formula  symmetry  case  method  remark  result
elemental silicon  Fd$\bar{3}$m  hafnium interstitial at the 30° Shockley partial, Burgers vector 1/6⟨112⟩, line along ⟨110⟩, glide plane (111), core structure: glide set, with its core atoms paired along the line, one defect per 15.4 Å of line  r2SCAN  -  nearest-neighbor distance of Hf at the dislocation core, charge state +1 2.55 Å; net atomic charge of Hf at the dislocation core from Löwdin population analysis, charge state +1 0.33 e; Hirshfeld moment on the Hf atom at the dislocation core (q = +1) 0.31 μ_B; distance from the dislocation core center to the most stable site, q = +1 0.9 Å; excess Voronoi volume, in the undecorated dislocation core, of the lowest-energy site for defect charge +1 4.4 %
thermal ALD of Ir on Ir(211) from Ir(cod)Cp, then O3  -  doses: 10 Pa for 2 s then 100 Pa for 10 s, with 5 s purges, cod: 1,5-cyclooctadiene  a mean-field microkinetic model on rev-vdW-DF2 (worse than guessing on published processes)  this model missed its lab check; every site acts as a step edge in the model; the precursor already loosens a ligand as it lands; the model has no sink for the precursor's carbon, so any that stays limits growth; crowding rests on a rough rule; saturation is unsure, as dense layers rebuild the surface; no growth of Ir, with solid IrO2 favoured; that may be false, as this functional puts deposition too far uphill  net Ir GPC at 200 °C 0.00 atoms/nm²
amorphous In-Ga-Zn oxide (In:Ga:Zn = 2:3:1)  -  O atom (bonded to 3 Ga; 3.93 Å from the defect) at interstitial H (charge -1; as a hydroxyl; nearest metals Ga at 2.1 Å, Ga at 2.3 Å, In at 2.4 Å, Zn at 2.7 Å and Zn at 3.2 Å)  r2SCAN  not checked against measurements; a learned potential made the glass; the structure isn't a minimum in HSE06; metals trap two of the electrons, and in HSE06 such forms are almost never as stable as charge +1; without the cell's charged background, about 0.2 eV higher per unit of positive charge; with the core hole its sign may differ  initial-state O 1s core-level binding energy shift relative to the O average in the defect-free film 0.61 eV; O 1s BE shift (initial state only, same atom, defective minus pristine) 0.16 eV
O-precovered Ru(0001) (0.25 ML, hcp sites, 2×2)  -  surface Ru atom (bonded to 9 Ru, and to F of the adsorbate; 1.2 Å below the adsorbate-free surface's top heavy atom) beside intact adsorbed CF2, coverage 0.99 per nm²  RPBE ΔSCF on r2SCAN+rVV10 geometries  its lab check passed, but had no case like this; at best metastable, as a reacted form is lower  BE(Ru 3d5/2) relative to the Fermi edge with single-line experimental calibration 279.58 eV; Ru 3d5/2 core-level shift with respect to the substrate line -0.41 eV
CHOH adsorbed on Mo(110) precovered with 2.3 acac per nm²  -  1.75 nm² cell, acac: acetylacetonate  optB88-vdW//rev-vdW-DF2  the same calculation in rev-vdW-DF2 missed its lab check on clean surfaces; an adsorbed state may be short-lived; the layer has a lower arrangement that the search missed; the clean surface's cell may differ in width  E$_{ads}$ − E$_{ads}$(clean surface), positive if weaker 0.05 eV
m-hafnium(IV) oxide  -  complex of an interstitial copper atom and a tin atom occupying a hafnium lattice site, charge +2, spin 1/2, about C1 symmetry, nucleus: O with 1 Cu at 1.91 Å, 2 Hf at 2.15 to 2.21 Å and 1 Sn at 2.17 Å, 1.91 Å from the atom with the most spin  r2SCAN on HSE06 geometries  in a test radical the isotropic part was over 25% off the all-electron value  ¹⁷O Fermi contact term -35.8 MHz; anisotropic ¹⁷O hyperfine coupling constant b (A∥ = a + 2b) -18.8 MHz
cubic zinc telluride  -  tin atom occupying a zinc lattice site, neutral, Sn relaxed off the site, like an interstitial beside a vacancy, 1e20 defects/cm³  PBEsol (partly with r2SCAN force constants) + T-matrix and Boltzmann transport  the same calculation in r2SCAN missed its lab check  mean phonon-defect scattering rate at 0.5 THz (force-constant perturbation only) 0.41 ns⁻¹; mean phonon-defect scattering rate at 1 THz (force-constant perturbation only) 20 ns⁻¹; mean phonon-defect scattering rate at 1.5 THz (force-constant perturbation only) 72 ns⁻¹; mean phonon-defect scattering rate at 2 THz (force-constant perturbation only) 78 ns⁻¹
diffusion of the interstitial F along the Σ11 (113)[1-10] symmetric tilt grain boundary in fluorite CoSi2  -  -  RPBE  not checked against measurements; some host atoms leave their sites in the lowest form; not relaxed in its magnetic state  activation energy for migration along [1$\bar{1}$0] 2.01 eV; minimum migration barrier over directions, relative to the bulk value 0.64 eV; migration barrier in the easiest direction minus the bulk's, plus the segregation energy -0.91 eV
NiAl  Pm-3m  under a constant hydrostatic tension of 2 GPa, in tension along [100], other stresses relaxed, stress and strain counted from the hydrostatic state  r2SCAN  -  interatomic distance for the most elongated Ni–Ni neighbor pair under 12.5% tensile strain 3.230 Å; interatomic distance for the most elongated Ni–Ni neighbor pair under 15% tensile strain 3.302 Å; interatomic distance for the most elongated Ni–Ni neighbor pair under 17.5% tensile strain 3.374 Å; interatomic distance for the most elongated Ni–Ni neighbor pair under 20% tensile strain 3.446 Å; interatomic distance for the most elongated Ni–Ni neighbor pair under 22.5% tensile strain 3.517 Å; interatomic distance for the most elongated Ni–Ni neighbor pair under 25% tensile strain 3.589 Å
wurtzite AlN alloyed with In and La at 4.17% and 4.17% of the cation sites, respectively  -  stress-free, one quasi-random Al44In2La2N48 cell, uniform polarization reversal through the layered hexagonal structure  HSE06 on r2SCAN+rVV10 geometries  not checked against measurements  switching barrier E$_{b}$ 270.5 meV per formula unit
reaction SiCl$_{4}$* → SiCl$_{3}$* + Cl* on Co/Si-terminated CoSi(100) precovered with 6.8 Cl per nm²  -  1.17 nm² cell  r2SCAN+rVV10//rev-vdW-DF2  the same calculation in rev-vdW-DF2 missed its lab check on clean surfaces' barriers; the surface itself rearranges; the layer rearranges into a higher form than its reference, and a lower one may exist; DFT didn't follow the whole path; the slab's lower magnetic state isn't used; it binds differently on the clean surface  transition-state destabilization relative to the clean surface, both energies referenced to the gas (positive = less stable) 1.56 eV
an O vacancy near the interface of amorphous Al2O3 on monolayer MoS2  -  2.6 Å into the amorphous Al2O3 from interface 2, at a site bonded to 3 Al, Fermi level at the VBM of monolayer MoS2, against O2 molecules  r2SCAN+rVV10  one site in one model; a nearby site is lower; a lower state of another sort isn't counted; not converged with the cell's size; a lower structure may be missing; not checked against measurements  defect formation energy E$_{f}$ for q = +2 3.16 eV
monoclinic ZrO2  P21/c  Ta on Zr's site next to interstitial H, charge -1, spin 1/2, about C1 symmetry, nucleus: Zr with 7 O at 2.07 to 2.26 Å, 3.53 Å from the atom with the most spin  PBEsol on HSE06 geometries  hardly checked against measurements for such a metal; the isotropic part lacks core polarization  anisotropic component (A∥ − A$_{iso}$)/2 of the ⁹¹Zr hyperfine tensor -0.68 MHz
W_i in CDO (SiCOH), CH3/Si = 2/3  -  charge 0, mean over cells' lowest sites  r2SCAN  not checked against measurements; the glass is a bond-switching model  dissolution energy relative to bulk W 4.97 eV; insertion energy relative to an isolated W atom -2.96 eV
single Sn interstitial in a-C:H with 36% H content  -  charge 0, mean over cells  PBEsol on r2SCAN geometries  not checked against measurements; the glass is a bond-switching model; a lower path may be missing  effective migration barrier over 10 Å, measured from the lowest site 2.83 eV
cubic diindium trioxide  -  cobalt atom occupying an indium lattice site, charge -1, spin 3/2, on the In site with 6 O at a mean 2.19 Å, about C2 symmetry, nucleus: Co with 6 O at 2.09 to 2.24 Å, part of the defect and with the most spin  r2SCAN on HSE06 geometries  transition-metal guests' couplings missed their lab check; the orbital term is left out, and may be large; in a test radical the isotropic part was over 25% off the all-electron value  isotropic hyperfine coupling constant of ⁵⁹Co -140 MHz; ⁵⁹Co anisotropic HFCC T (A$_{∥}$ = a$_{iso}$ + 2T) -8.00 MHz